Computed values

We ran r²SCAN+rVV10 on the Ag interstitial (Ag_i) in PbHg6Al8Te20 (lead mercury aluminum telluride) (I-4) and found that its change in the cell's net magnetic moment due to a single silver interstitial is 0.00 Bohr magnetons.
When the Ag interstitial (Ag_i) in MgHgGeTe4 (I-4) is calculated with r²SCAN+rVV10, the change in the cell's net magnetic moment due to a single silver interstitial is 0.00 Bohr magnetons.